orthorhombic FeCoF4 [Cmmm] (-2.4% strain along [010], no Poisson relaxation) was studied in PBE, where its computed energy band gap equals 0.00 eV.
orthorhombic Pb3Zr2TiO9 [Amm2] (-1.5% (100) biaxial strain) was studied in r2SCAN, where its computed smallest direct gap equals 3.179 eV.
high quartz (silica) (-0.8% (10-10) biaxial strain) was studied in HSE06@PBE, where its computed energy band gap equals 7.42 eV. Experiment gives unstrained SiO2 (amorphous, fused silica) a band gap of 9.0 eV (298 K).
Within r2SCAN, monoclinic ordered Sn0.5Ge2.5N4 [Pm] (-2.4% (001) biaxial strain) is found to have an elastic strain energy of 15.01 meV atom⁻¹ and an average in-plane stress (tensile positive) of -7.449 GPa.
rhombohedral PbSnS3 [R3m] was studied in PBE (remark: doubtful: the gap is so narrow that the bands may be inverted), where its effective mass of electrons equals 0.55 m_e.
Within PBE, chalcopyrite MgSnAs2 is found to have a harmonic average of the effective mass of holes over crystal directions of 0.129 m_e.
Within HSE06, hexagonal MoSeTe [P-6m2] (+1.5% (0001) biaxial strain) is found to have a computed energy band gap of 0.72 eV.
trigonal PtCu2 [P-3m1] (+0.5% (0001) biaxial strain) was studied in revPBE, where its V/N equals 13.8 Å3/atom.
Within MACE-MPA-0 (machine-learned potential), rhombohedral Nb2RuNiSi2 [R-3m] is found to have an enthalpy of formation of -0.14 eV per atom.
L12 NiAu3 [Pm-3m] was studied in rSCAN (remark: doubtful), where its DOS near EF (about ±0.2 eV) equals 0.597 states/eV per atom and its mean Fermi speed equals 5.316 10⁵ m/s.
Within PET-OMAD-S (machine-learned potential), tetragonal tungsten phosphide (WP) [I41md] is found to have a K0 of 247 GPa.
Within LDA, cubic In2Cu [Fm-3m] (remark: without LO-TO splitting) is found to have a top zone-centre optical mode of 164 cm^-1.